Calculated properties

Within r2SCAN with semicore states, a Ga atom (bonded to 4 O at 1.79 to 1.89 Å) (the lower in coupling of 2 such) in amorphous InGaO_x (In/Ga = 1/1) (quenched sample no. 5, free of defects) (remark: such values missed their lab check; a learned potential made the glass) is found to have a quadrupole coupling C_Q of ⁷¹Ga of -22.7 MHz.
the reaction Ru(cymene)(chd)* → Ru(cyclo[C(CH(CH3)2)CHCHC(CH2)CHCH])(chd)* + H* on Ru(0001) precovered with 7.5 O per nm² (1.59 nm² cell, chd: 1,3-cyclohexadiene, cymene: p-cymene) was studied in RPBE//rev-vdW-DF2 (remark: any barrier to entering the layer is left out), where its energy of the transition state relative to the gas-phase reactant equals 1.51 eV.
a slab model of the tetragonal ZrO2 (101) surface (P42/nmc, free-standing, 6 cation layers) (indexed on a 3.6 × 3.6 × 5.2 Å cell, with 2 H2O taken up on each face, doped with 1 Ti for Zr per 45 Å² cell, dopants in the outermost cation layer) was studied in r2SCAN+rVV10 (remark: not checked against measurements), where its mean change on doping in the bond vectors of cation layer 1 (counted from the face near the dopants) equals 0.32 Å, its mean change on doping in the bond vectors of cation layer 2 (counted from the face near the dopants) equals 0.08 Å, its mean change on doping in the bond vectors of cation layer 3 (counted from the face near the dopants) equals 0.02 Å, its mean change on doping in the bond vectors of cation layer 4 (counted from the face near the dopants) equals 0.01 Å, its mean change on doping in the bond vectors of cation layer 5 (counted from the face near the dopants) equals 0.00 Å and its mean change on doping in the bond vectors of cation layer 6 (counted from the face near the dopants) equals 0.00 Å.
A Ga atom (bonded to 4 O; 3.43 Å from the defect) at interstitial H (charge -1; as H on metal; nearest metals Zn at 1.6 Å, Ga at 2.9 Å, Zn at 3.0 Å, Zn at 3.2 Å and Ga at 3.4 Å) in amorphous GaZnO_x (Ga/Zn = 1/2) was studied in r2SCAN meta-GGA (remark: not checked against measurements; a learned potential made the glass; usually not the lowest form at this charge; without the cell's charged background, about 0.2 eV higher per unit of positive charge; with the core hole its sign may differ), where its initial-state Ga 1s binding-energy shift (relative to its element's mean in the defect-free film) equals 0.23 eV and its initial-state Ga 1s binding-energy shift (relative to the same atom without the defect) equals 0.00 eV.
Within HSE06 hybrid DFT, an As vacancy near the heterointerface of Al0.25Ga0.75As grown pseudomorphically on GaAs(001) (distance from interface 1 into GaAs = 0.7 Å, 4 bonds to Ga) (remark: one site in one model; the defect moves or rebonds away from this site) is found to have a net spin moment (charge state -3) of 0.00 μB and a shortest distance across the vacancy, Ga-Ga (charge state -3) of 2.41 Å.
A pair made of a substitutional S impurity and a substitutional B impurity in diamond-cubic germanium (space group Fd-3m, cubic) (ground-state structure at each charge state q) was studied in HSE06 hybrid DFT, where its relaxation volume (charge +1, Fermi level at the valence band top) equals -14.0 Å³, its relaxation volume (charge +1, Fermi level at the conduction band bottom) equals -5.9 Å³, its slope of the formation energy with tensile biaxial strain in the (001) plane (charge +1, Fermi level at the valence band top) equals 82 meV/%, its slope of the formation energy with tensile strain under uniaxial stress along [110] (charge +1, Fermi level at the valence band top, minimum over orientations) equals 1 meV/% and its slope of the formation energy with tensile strain under uniaxial stress along [110] (charge +1, Fermi level at the valence band top, maximum over orientations) equals 80 meV/%.
A free-standing 1.84 nm thick (001) film of PdSi (space group Pnma) (24 atomic layers, both faces Si-terminated and cut 0.73 Å above the next Pd layer) was studied in RPBE on rescaled r2SCAN geometries (remark: not checked against measurements), where its excess energy over the bulk crystal (0 K) equals 0.136 eV/atom and its excess energy per nominal surface area (0 K) equals 1.33 J/m².
Within r2SCAN meta-GGA, an O atom (of a hydroxyl; neighbours Zn at 2.00 Å (which has 3 O), In at 2.08 Å (6 O); H at 0.967 Å; 0.97 Å from the defect) at interstitial H (charge -1; as a hydroxyl; nearest metals Zn at 2.5 Å, In at 2.5 Å, Zn at 2.5 Å, In at 2.6 Å and Zn at 2.6 Å) in melt-quenched amorphous InGaZnO4 (quench rate 3 K/ps) (remark: not checked against measurements; a learned potential made the glass; it may ionize in a larger cell; metals trap two of the electrons, and in HSE06 such forms are almost never as stable as charge +1; includes a lasting rearrangement of the glass; without the cell's charged background, about 0.2 eV higher per unit of positive charge; with the core hole its sign may differ) is found to have an initial-state O 1s binding-energy shift (relative to its element's mean in the defect-free film) of 0.03 eV and an initial-state O 1s binding-energy shift (relative to the same atom without the defect) of -0.24 eV.
Within ωB97M-V/C-PCM//B3LYP-D4, the aqueous cleavage of the Mo-O bond of MoO2(OH)-OMoO2OH (a cluster model of MoO3) by HO2⁻ (keeping its O-O bond) (3 further explicit waters, etchant at 1 mol/L, a path on which the metal first binds the new group) (remark: this method missed its lab check; the change with temperature is unreliable; the metal has fewer neighbors than in many solids, so may react far more easily than its film; the metal may hold too few waters; ωB97M-V's barriers on metals are below measured ones; forms with a further bridge, which can be much lower, were left out) is found to have a log10 of the Eyring rate per bond in s⁻¹ (80 °C, 1 mol/L of etchant) of 5.1.
Within binary-encounter-Bethe (BEB) theory on G0W0 levels//ωB97X-D3(BJ), gaseous (SiCl3)2O (name: hexachlorodisiloxane) (remark: not checked against measurements) is found to have an electron energy at the peak of the ionization cross section of 72 eV.
Within r2SCAN+rVV10, initially bare 4H-SiC(11-20) after adsorption of 7.5 HCl per nm² (simulation cell with a 1.07 nm² cross-section parallel to the surface) (remark: from a provisional projection) is found to have a mean ICOHP of the intact back bonds to Si before the modification (surface C bonded to 1 H of the added atoms) of -8.61 eV and a mean ICOHP of the intact back bonds to Si after the modification (surface C bonded to 1 H of the added atoms) of -7.41 eV.
Within HISS, a complex of one indium vacancy and 2 additional hydrogen atoms near the boundary between an amorphous Al2O3 film and bixbyite-phase In2O3(001) (at a depth of 3.7 Å from interface 1 in bixbyite In2O3) (remark: one site in one model; a metastable level in HSE06; the same calculation in HSE06 missed its lab check) is found to have a transition level above valence band of bixbyite In2O3 (+2/+1) of 1.71 eV and a transition level above valence band of bixbyite In2O3 (+1/0) of 1.11 eV.
a parallel bilayer of CdI2-type CaBr2 with its upper layer shifted 7/12 of the cell's long diagonal from AbC CaB stacking (sites lettered from the bottom, anions in capitals, AbC AbC is at 1/3) was studied in r2SCAN+rVV10 (remark: not checked against measurements), where its energy relative to AbC AbC stacking equals 6.68 meV per unit cell and its interlayer spacing between the facing atomic planes equals 3.239 Å.
Within LAK on r2SCAN geometries, an O atom (bonded to 2 Ga and 1 Zn; 2.65 Å from the defect) at interstitial H (charge +1; as a hydroxyl; nearest metals Ga at 2.3 Å, Ga at 2.6 Å, Ga at 2.7 Å, Ga at 3.1 Å and Ga at 3.3 Å) in amorphous GaZnO_x (Ga/Zn = 2/1) (remark: such values missed their lab check; a learned potential made the glass; includes a lasting rearrangement of the glass) is found to have a quadrupole coupling C_Q of ¹⁷O of 5.03 MHz.
Within r2SCAN molecular dynamics, one impact of a neutral 25 eV Ar atom on Si(111) carrying a monolayer of CH3, one on every top Si (θ = 0°, aim point 0.1 Å from the topmost Si atom, impact parameters 0.96 Å to H at 2.3 Å above the top and 0.99 Å to H at 2.3 Å above the top, T = 0 K, depth positive below the host's topmost atom and negative above) (remark: one trajectory, not a mean) is found to have a kinetic energy of the projectile (at 1.2 fs) of 25.01 eV, a kinetic energy of the projectile (at 7.1 fs) of 24.75 eV, a kinetic energy of the projectile (at 13.1 fs) of 22.38 eV, a kinetic energy of the projectile (at 19.8 fs) of 13.17 eV, a kinetic energy of the projectile (at 31.5 fs) of 2.32 eV and a kinetic energy of the projectile (at 72.1 fs) of 0.40 eV.
Within DD-PBE0 on HSE06 geometries, a substitutional Zn impurity at the Zr site in monoclinic zirconium oxide (space group P21/c, monoclinic) (defect charge -1, electron spin 1/2, point symmetry ~C1) (remark: this charge is never the stable one) is found to have a net spin on all the O atoms of 1.03 electrons, a net spin on all the Zn atoms of 0.01 electrons and a net spin on all the Zr atoms of -0.03 electrons.
Within rev-vdW-DF2, the reaction Al(C2H5)(Cp)* → Al(Cp)* + C2H5* on Al/Ru-terminated RuAl(110) (remark: this method puts whole depositions too far uphill; an adsorbate's ring lies on the surface, and has nearly left its metal) is found to have a reaction energy (each species adsorbed separately) of 0.18 eV.
InGaZnO4 (R3m) with As on 11.1% of the In sites (1.4×10²¹ cm⁻³) (crystal with Ga and Zn in separate layers, periodic array of neutral dopants, at the undoped r2SCAN lattice, site symmetry m, no spin-orbit coupling) was studied in TASK on r2SCAN geometries (remark: not checked against measurements; another form is close in energy, and other methods may prefer it; one dopant per cell can't show mixed charge states), where its number of free carriers per dopant in the host's bands equals 0.00.
Within HSE06 hybrid DFT, Mg on Al's site next to a vacancy of Al in θ-Al2O3 (space group C2/m) (charge -1, spin 3/2, on the Al site with 4 O at a mean 1.77 Å and the Al site with 6 O at a mean 1.93 Å, about Cs symmetry, nucleus: O with 3 Al at 1.89 to 1.91 Å and 1 O at 2.17 Å, 5.57 Å from the atom with the most spin) (remark: the ground state is unsure) is found to have an isotropic ¹⁷O hyperfine coupling a of -10.7 MHz, an axial ¹⁷O hyperfine coupling b (A∥ = a + 2b) of -29.6 MHz, a quadrupole coupling eQVzz/h of ¹⁷O of -8.34 MHz, a field-gradient asymmetry η of 0.26, a net spin on the atom (in its Voronoi cell) of 0.540 electrons and a net s spin on the atom (in its PAW sphere) of 0.008 electrons.
Within PW6B95-D3(BJ)//ωB97X-D3(BJ), the product complex of the gas-phase protolysis MnCp2 + PH3 → Mn(PH2)Cp + CpH (sextet) (remark: not checked against measurements; a ground state's spin is unsure) is found to have an enthalpy at 298 K relative to the separated reactants of 42.5 kJ/mol.
A Cl atom (in Cl3Si; bonded to Si; one of 2 alike) of reacted SiHCl3 (split into Cl3Si (on Pd) and H (on Pd)) on clean Pd(111) surface (surface coverage 0.95 nm⁻²) was studied in r2SCAN ΔSCF on r2SCAN+rVV10 geometries (remark: not checked against measurements; other products may be lower), where its core-level Cl 2p3/2 binding-energy shift (relative to Cl bonded to Si in gaseous SiHCl3, after adding the adsorbate-free surface's work function) equals -3.06 eV, its initial-state part of the Cl 2p3/2 shift (relative to Cl bonded to Si in gaseous SiHCl3, after adding the adsorbate-free surface's work function) equals -0.33 eV and its final-state (screening) part of the Cl 2p3/2 shift (relative to Cl bonded to Si in gaseous SiHCl3, after adding the adsorbate-free surface's work function) equals -2.73 eV.
A substitutional Ir impurity at the N site in trigonal divanadium nitride (space group P-31m, trigonal) (lowest-energy inequivalent site) was studied in RPBE on r2SCAN geometries (remark: not checked against measurements), where its solution energy (against bulk Ir and N2) equals 5.51 eV.
a Si vacancy near the interface of Si2N2O on Si(001) (0.9 Å into the Si from interface 2, at a site bonded to 1 N + 1 O + 2 Si) was studied in TASK (remark: one site in one model; the carrier is trapped on other atoms nearby; a broken-symmetry spin state; the same calculation in HSE06 missed its lab check), where its transition level above valence band of Si (0/-1) equals 0.61 eV.
the Zn(C2H5)2* fragmentation step giving Zn(C2H5)* + C2H5* on an Pt(111) slab was studied in harmonic transition-state theory on optB88-vdW//rev-vdW-DF2 (remark: the same calculation in rev-vdW-DF2 missed its lab check on barriers; it probably has a faster way to split; the saddle is mainly another motion than the bond's breaking), where its log10 of the forward rate constant in s⁻¹ (200 °C) equals 12.2, its log10 of the forward rate constant in s⁻¹ (300 °C) equals 12.2, its log10 of the forward rate constant in s⁻¹ (400 °C) equals 12.3, its log10 of the backward rate constant in s⁻¹ (300 °C, per site at unit coverages) equals 1.0 and its log10 of the reaction probability per collision from the gas (300 °C) equals 0.0.